Calculated properties

| Compound | Symmetry | Case | Method | Remark | Result |
|---|---|---|---|---|---|
| Fe6CoPd | R-3m | - | r2SCAN | - | near-Fermi-level density of states (DOS, window half-width ≈ 0.4 eV) 0.506 states/eV per atom; spin polarization near the Fermi level -47.27 %; largest atomic spin magnetic moment 3.089 μB |
| ordered Ga0.75Al0.25P0.75Sb0.25 | P3m1 | Zn incorporated on the Al sublattice (next to 3 P and 1 Sb), on 1 of 6 sublattice sites | HSE06 | - | calculated largest spacing between adjacent energy levels near the Fermi level 0.347 eV; calculated energy gap between occupied and unoccupied states 0.000 eV |
| AuInBi(11-20) | P6_3mc | film thickness 9.0 Å | PBEsol | - | mean nearest-neighbour distance 2.800 angstrom; z_max − z_min of the slab's atomic positions 6.077 angstrom; shortest interatomic distance d_min 2.771 angstrom |
| B4CO4 | - | thin film exposing the (110) face, with a thickness of about 12 Å, orientation given in the ordered crystal's own axes | r2SCAN | - | calculated minimum vertical band gap 5.412 eV |
| CdInAsS(11-20) | R3m | film thickness 12.7 Å | r2SCAN | - | ionization energy 5.54 eV |
| Li2SnF6 | P321 | - | PBEsol+D3 | doubtful: it includes the strain energy of another functional's geometry | formation enthalpy -2.77 eV/atom |
| CuCrO4 | C2/c | neutral vacant O site (site 2 of 2), pure-element reservoirs, 36-atom supercell | r2SCAN | doubtful: it includes the strain energy of another functional's geometry | E_f 0.90 eV |
| ScZr2Au6 | C2/m | - | r2SCAN | - | near-Fermi-level density of states (DOS, window half-width ≈ 0.2 eV) 0.376 states/eV per atom |